We ran r2SCAN on a neutral Te vacancy in Nb5Te4 in I4/m (Te-rich) and found that its formation energy E$_f$ is 2.73 eV.
When neutral V$_{Cd}$ in ordered Mg$_{0.2}$Cd$_{0.8}$S in R3m (lattice site 3a (0 0 0.8), μ_Cd at the Cd-rich limit) is calculated with r2SCAN+rVV10, the formation energy E$_f$ is 4.30 eV.
When a neutral O vacancy in ZrV2O7 in Pa-3 (site 24d at 0.06 0.71 0.41, O-rich) is calculated with r2SCAN, the formation energy E$_f$ is 4.94 eV.
We ran r2SCAN on a neutral Sb vacancy in YCuSb2 in P4/nmm (site 2b at 0.75 0.25 0.5, Sb-rich) and found that its formation energy E$_f$ is 0.62 eV.
When neutral v$_{V}$ in A15 V$_3$As in Pm-3n (V-rich regime) is calculated with r2SCAN, the formation energy E$_f$ is 2.31 eV.
When a neutral Mo vacancy in Gd2Mo3O12 in Pba2 (site 4c at 0.01 0.21 0.38, Mo-rich) is calculated with r2SCAN, the formation energy E$_f$ is 11.64 eV.
We ran r2SCAN+rVV10 on neutral V$_{Te}$ in Ca$_3$Bi$_2$Te$_6$ in R-3m (6c site (0, 0, 0.19), under Te-rich conditions) and found that its formation energy E$_f$ is 2.18 eV.
We ran r2SCAN on neutral V$_{Se}$ in Ca$_2$AgFeO$_3$Se in P4/nmm (Se-rich regime) (remark: Another defect let the crystal relax to a form that is 8 meV per atom lower, so the crystal is unstable at 0 K, and these numbers are for the undistorted form) and found that its formation energy E$_f$ is 2.10 eV.
We ran r2SCAN on a neutral O vacancy in Sc9Mg3O2 in P-3m1 (O-rich) and found that its formation energy E$_f$ is 6.75 eV.
When neutral V$_{Ba}$ in Ba$_2$B$_{10}$O$_{17}$ in P-1 (under Ba-rich conditions, 2i site with fractional coordinates 0.23, 0.48, 0.21) is calculated with r2SCAN, the formation energy E$_f$ is 11.65 eV.
When neutral V$_{P}$ in CrCoP in Pnma (P-rich regime) is calculated with r2SCAN, the formation energy E$_f$ is 3.63 eV.
When neutral V$_{Sr}$ in Sr$_2$Cu$_2$CoO$_2$S$_2$ in I4/mmm (Sr-rich regime) is calculated with r2SCAN, the formation energy E$_f$ is 4.92 eV.
When neutral V$_{C}$ in Tm$_3$PbC in Pm-3m (C-rich regime) is calculated with r2SCAN, the formation energy E$_f$ is 2.62 eV.
When neutral V$_{Sb}$ in ordered AlSb$_{0.125}$As$_{0.875}$ in F-43m (Sb-rich regime) is calculated with r2SCAN, the formation energy E$_f$ is 3.59 eV.
We ran r2SCAN on a neutral Ti vacancy in Ti4VPd in C2/m (site 4i at 0.34 0 0.67, Ti-rich) (remark: ends as V on Ti's site beside a vacancy of V) and found that its formation energy E$_f$ is 2.03 eV.
When neutral V$_{Au}$ in CaAuIn in Pnma (Au-rich regime) is calculated with r2SCAN, the formation energy E$_f$ is 1.75 eV.